Computed values

Formula & Symmetry & Theory & Density [g/cm3] & E_compound − E_competing phases [meV atom⁻¹] & Crystal binding energy relative to isolated atoms [eV per atom] & Total DOS at the Fermi energy [per eV per atom] \\
\hline
ScNbSi & P4/nmm & DFT (r2SCAN) & 4.93 & 0 & 5.74 & 0.47 \\